Simulation summary

When O_i in Hf2RePt (space group Fm-3m) is calculated with DFT (r2SCAN), the single-atom oxygen binding energy in the host is 2.38 eV, the ΔV_rel(O_i) is 5.9 Å^3 and the O-induced change in net cell magnetic moment (one atom added) is 0.00 Bohr magnetons.

When O_i in NbSb2 (space group C2/m) is calculated with DFT-PBEsol, the single-atom oxygen binding energy in the host is 1.51 eV, the ΔV_rel(O_i) is 9.6 Å^3 and the O-induced change in net cell magnetic moment (one atom added) is 0.00 Bohr magnetons.

When O_i in Ba3SnO5 (space group P4/mmm) is calculated with DFT (r2SCAN), the single-atom oxygen binding energy in the host is 0.80 eV and the ΔV_rel(O_i) is 6.8 Å^3.

We ran DFT (LDA) on interstitial O in Zr5Sn4 (space group P63/mcm) and found that its single-atom oxygen binding energy in the host is 3.19 eV, its ΔV_rel(O_i) is 11.9 Å^3 and its O-induced change in net cell magnetic moment (one atom added) is 0.00 Bohr magnetons.